{"formula": "ScSnGeSbSe5", "sg": "P3m1", "xc": "HSE06", "remark": "doubtful: it includes the strain energy of another functional's geometry", "energy of mixing from ScGe2SbSe5 and ScSn2SbSe5 in the P3m1 structure [meV/atom]": 2.462}